WSSe (P-6m2), P-6m2 order with 7% unlike pairs by PET-OMAD-S+D3(BJ) (machine-learned potential) => formation energy -0.79 eV atom⁻¹
ScBi2AlO6 (R3) by GGA-PBEsol (remark: doubtful: it includes the strain energy of another functional's geometry) => formation energy -2.32 eV atom⁻¹
C2NbSi (#160) by GGA-PBE => formation energy 0.10 eV atom⁻¹
GeSiTiZr (#6) by DFT-LDA => formation energy -0.84 eV atom⁻¹
NaNiO4Ta (#95) by PBE+U => formation energy -2.46 eV atom⁻¹
F2MoO4Zr (#47) by GGA-PBE => formation energy -2.57 eV atom⁻¹
Al3Cu (#164) by PBE+D3(BJ) => formation energy -0.03 eV atom⁻¹
Mo2S3Se (P3m1) by GGA-PBE (remark: doubtful: it includes the strain energy of another functional's geometry) => formation energy -0.81 eV atom⁻¹
Ti2NbCN2 (I4mm) by GGA-PBEsol => formation energy -1.43 eV atom⁻¹
NbO5Ta (#107) by MACE-MPA-0 (machine-learned potential) => formation energy -2.76 eV atom⁻¹
Ga4SSe3 (#156) by PET-OMAD-S+D3(BJ) (machine-learned potential) => formation energy -0.56 eV atom⁻¹
CrGe3La (#194), spins ferromagnetic by r²SCAN (remark: doubtful: it includes the strain energy of another functional's geometry) => formation energy -0.48 eV atom⁻¹